Calculated properties

GaAl2P2As (Cm), neutral P monovacancy (next to 3 Al and 1 Ga), 36-atom cell / BLYP / calculated widest band gap in the vicinity of the Fermi level 1.134 eV / calculated HOMO-LUMO energy gap ΔE_HL 0.000 eV
CaF2 (Pnma), Ga-on-Ca substitution, 1 in 8 / DFT-r2SCAN / net spin magnetization integrated over the cell 1 μ_B / maximum site-projected spin moment 0.279 μ_B